Within RPBE, tin on the Ni sublattice at the Σ3 (111)[1-10] symmetric tilt grain boundary in NiAl with the CsCl structure (1.76 solute atoms per nm²) (remark: not checked against measurements) is found to have a segregation energy from the same sort of site in bulk NiAl (negative if bound) (most stable site) of -1.23 eV.